We ran DFT-r2SCAN on antiperovskite Co₃PdN (100) and found that its energy of hydrogen adsorption with the regularized-restored SCAN (r²SCAN) functional is -1.11 eV, its energy of sulfur adsorption with the regularized-restored SCAN (r²SCAN) functional is -3.02 eV and its r²SCAN adsorption energy difference ΔE_H* − ΔE_S* is 1.91 eV.